SevenNet-l3i5 (machine-learned potential) predicts that MoNi7 (P-6m2) has a G_VRH of 65.29 GPa, a polycrystalline Young's modulus (Hill) of 178.5 GPa, an elastic constant C11 of 310.2 GPa, an elastic constant C12 of 185.4 GPa, an elastic constant C13 of 164.0 GPa and an elastic constant C33 of 364.6 GPa.